Q: What does r2SCAN give for Ti on Si's site next to a vacancy of N in β-Si3N4 (P63/m) (charge +3, on the N site with 3 Si at 1.73 Å)?
A: The mean Bader charge on 3 N atoms at 1.9 Å from the defect centre is -1.99 e, the mean Bader charge on 2 Si atoms at 2.9 Å from the defect centre is 3.09 e, the Bader charge of one N atom 3.1 Å from the defect center is -2.28 e, the mean Bader charge on 2 N atoms at 3.2 Å from the defect centre is -2.30 e, the mean Bader charge on 2 Si atoms at 3.3 Å from the defect centre is 3.08 e and the Bader charge of one N atom 3.3 Å from the defect center is -2.27 e.

Q: What does r2SCAN on r2SCAN+rVV10 geometries give for an N atom (in C6H16N, which has no bond to the surface; bonded to H and 3 C; donating an H bond to O) of reacted NEt3 (turned into C6H16N (with H from the slab, with no bond to the surface)) on anatase TiO₂(001) hydroxylated to 4.7 terminal OH groups/nm² (coverage 0.78 per nm²) (remark: the real surface's full reconstruction is left out; other products may be lower)?
A: The Q_Bader of N (ground state) is -1.12 e, the Bader charge of N with the core hole (hole charge included) is -1.17 e and the Bader electrons gained by the adsorbate upon core-hole creation (overestimates the charge transfer) is 0.11.

Q: What does r2SCAN give for a pair made of an Al-for-Ga substitution and an Al-for-Ga substitution in wurtzite GaN (P6₃mc) (charge 0, atom: N with 2 Al at 1.90 to 1.91 Å and 2 Ga at 1.96 Å, 1.9 Å from the defect)?
A: The QTAIM atomic charge of N in the ground state is -2.00 e and the Δq_Bader(N) relative to the pristine bulk is -0.39 e.

Q: What does r2SCAN on r2SCAN+rVV10 geometries give for an N atom (in C12H29N3Ta; bonded to 2 C and Ta, and to Hf of the surface) of the adsorbed product of the step O-H* + Ta(NtBu)(NEt2)3 → O-Ta(NtBu)(NEt2)2* + HNEt2 on hydroxylated monoclinic HfO₂(001) surface (7.6 bridging OH/nm²) (coverage 0.95 per nm²) (remark: the product may have lower forms)?
A: The Q_Bader of N (ground state) is -1.25 e, the Bader charge of N with the core hole (hole charge included) is -1.19 e and the Bader electrons gained by the adsorbate upon core-hole creation (overestimates the charge transfer) is 0.20.

Q: What does r2SCAN on r2SCAN+rVV10 geometries give for an N atom (in C12H35HfN4; bonded to 2 C and Hf) of reacted Hf(NEtMe)4 (turned into C12H35HfN4 (with H3 from the slab, on O)) on TiN(111) with a complete O monolayer at the would-be N positions and 1/3 ML of H bound to O (coverage 0.62 per nm²) (remark: an idealized termination; other products may be lower; the hole is probably overscreened in this small cell; a charge-transfer final state, so the main line may lie higher)?
A: The Bader charge of N with the core hole (hole charge included) is -1.19 e and the Bader electrons gained by the adsorbate upon core-hole creation (overestimates the charge transfer) is 0.70.

Q: What does r2SCAN on r2SCAN+rVV10 geometries give for an N atom (in C6H14N; bonded to 2 C, and to Ge of the surface) of the adsorbed product of the step SiH3(NiPr2) → SiH3* + NiPr2* on clean Ge(100)-p(2×2) with buckled dimers (coverage 0.78 per nm²) (remark: the product may have lower forms)?
A: The Q_Bader of N (ground state) is -1.25 e, the Bader charge of N with the core hole (hole charge included) is -1.19 e and the Bader electrons gained by the adsorbate upon core-hole creation (overestimates the charge transfer) is 0.36.